Simulation summary

In6PNAs2Sb2 in Cm | r2SCAN | mixing enthalpy with respect to Cm In3PAsSb and Cm In3NAsSb 1.982 meV atom⁻¹